Calculated properties

With r²SCAN, we obtain for Zn4Be3Ge3O13 in P-43n a density of 4.48 g/cm3, an energy relative to competing phases of 43 meV atom⁻¹ and a cohesive energy of 4.87 eV atom⁻¹.

With r²SCAN, we obtain for bismuth indate in Pna21 a density of 8.73 g/cm3 and a cohesive energy of 4.18 eV atom⁻¹.

With r2SCAN+U+rVV10, we obtain for V2B2N2(BF4)F3 in P312 a density of 2.72 g/cm3 and an energy relative to competing phases of 33 meV atom⁻¹.

With r²SCAN, we obtain for Bi2Co3O9 in I23 a density of 7.58 g/cm3, an energy relative to competing phases of 29 meV atom⁻¹ and a cohesive energy of 4.32 eV atom⁻¹.

Calculations on Ba2Pb5Te2 in P4/nmm with r2SCAN+rVV10 yield a density of 7.85 g/cm3, an energy relative to competing phases of 74 meV atom⁻¹, a cohesive energy of 3.62 eV atom⁻¹ and a Fermi-level density of states of 0.35 per eV per atom.

Calculations on BeGeN2 in P-4m2 with r2SCAN+rVV10 yield a density of 4.97 g/cm3, an energy relative to competing phases of -169 meV atom⁻¹ and a cohesive energy of 5.21 eV atom⁻¹.

With r²SCAN, we obtain for Na7Ca2Pd in P4/mmm a density of 1.68 g/cm3, an energy relative to competing phases of 26 meV atom⁻¹, a cohesive energy of 1.72 eV atom⁻¹ and a Fermi-level density of states of 0.46 per eV per atom.

Calculations on ScInN2 in R-3m with r2SCAN+rVV10 yield a density of 6.54 g/cm3 and a cohesive energy of 5.21 eV atom⁻¹.

Calculations on Mg2Cu3Al in R-3m with r²SCAN yield a density of 5.05 g/cm3, an energy relative to competing phases of -27 meV atom⁻¹, a cohesive energy of 3.35 eV atom⁻¹ and a Fermi-level density of states of 0.27 per eV per atom.

With r2SCAN+rVV10, we obtain for CoWTe4 in P63/mmc a density of 8.53 g/cm3, an energy relative to competing phases of 57 meV atom⁻¹, a cohesive energy of 4.00 eV atom⁻¹ and a Fermi-level density of states of 0.26 per eV per atom.

Calculations on FeNi3 in P63/mmc with r²SCAN yield a density of 8.89 g/cm3, an energy relative to competing phases of 21 meV atom⁻¹, a cohesive energy of 4.76 eV atom⁻¹ and a Fermi-level density of states of 0.65 per eV per atom.

Calculations on triclinic bismuth nickel oxide with r2SCAN+U yield a density of 8.87 g/cm3 and an energy relative to competing phases of 26 meV atom⁻¹.

With r²SCAN, we obtain for Ba3Ru2O10 in Cm a density of 4.71 g/cm3, an energy relative to competing phases of 42 meV atom⁻¹ and a cohesive energy of 5.00 eV atom⁻¹.

With r2SCAN+rVV10, we obtain for platinum disulphide in Fd-3m a density of 7.04 g/cm3, an energy relative to competing phases of 12 meV atom⁻¹ and a cohesive energy of 4.52 eV atom⁻¹. In the lab, PtS2 (P-3m1) shows a cohesive energy of 4.25 eV per atom (heats of formation). In the lab, PtS2 (hexagonal, P-3m1) shows a density of 7.66 g/cm³ (powder).

Calculations on nickel(II) selenate in Cmcm with r2SCAN+U yield a density of 4.77 g/cm3 and an energy relative to competing phases of -79 meV atom⁻¹. Measurements on NiSeO4 (Cmcm) find a density of 4.808 g/cm³ (NiSO4 type, 298 K, X-ray density, X-ray powder diffraction).

With r²SCAN, we obtain for Sr3Hg3Sb4 in P2/m a density of 6.64 g/cm3, an energy relative to competing phases of 49 meV atom⁻¹, a cohesive energy of 2.37 eV atom⁻¹ and a Fermi-level density of states of 0.01 per eV per atom.

With r²SCAN, we obtain for TaW2C2 in R-3m a density of 15.96 g/cm3, an energy relative to competing phases of 118 meV atom⁻¹, a cohesive energy of 8.05 eV atom⁻¹ and a Fermi-level density of states of 0.34 per eV per atom.

With r²SCAN, we obtain for Th6AsS4 in C2/m a density of 9.33 g/cm3, an energy relative to competing phases of 73 meV atom⁻¹, a cohesive energy of 6.28 eV atom⁻¹ and a Fermi-level density of states of 0.52 per eV per atom.

Calculations on BiInS2 in R-3m with optB86b-vdW yield a density of 6.22 g/cm3, an energy relative to competing phases of 58 meV atom⁻¹ and a Fermi-level density of states of 0.01 per eV per atom.

With r²SCAN, we obtain for MgZnSi2N4 in P21 a density of 4.02 g/cm3, an energy relative to competing phases of -1 meV atom⁻¹ and a cohesive energy of 5.13 eV atom⁻¹.

Calculations on Li2IrAg in Fm-3m with r²SCAN yield a density of 9.92 g/cm3, an energy relative to competing phases of 345 meV atom⁻¹, a cohesive energy of 3.19 eV atom⁻¹ and a Fermi-level density of states of 0.49 per eV per atom.

Calculations on RbPbNb3WO12 in R3m with r²SCAN yield a density of 6.24 g/cm3, an energy relative to competing phases of 84 meV atom⁻¹ and a cohesive energy of 6.13 eV atom⁻¹.

Calculations on aluminum orthoarsenate in Cmmm with r²SCAN yield a density of 5.13 g/cm3, an energy relative to competing phases of 11 meV atom⁻¹ and a cohesive energy of 5.14 eV atom⁻¹. In experiments on AlAsO4 (trigonal, P3121), the density is 3.359 g/cm³.

With PBEsol, we obtain for RaThHg2Tl2 in P-6m2 a density of 11.54 g/cm3 and a Fermi-level density of states of 0.55 per eV per atom.